Simulation summary

HSE12 predicts that Ni9Pb2Ge [P-3m1] (remark: doubtful: it includes the strain energy of another functional's geometry) has an energy of mixing from Ni3Ge and Ni3Pb in the Pm-3m structure of 27.64 meV/atom.

optPBE-vdW predicts that Ni9PbGe2 [P-3m1, #164] (remark: doubtful: it includes the strain energy of another functional's geometry) has an energy of mixing from Ni3Ge and Ni3Pb in the Pm-3m structure of 32.10 meV/atom.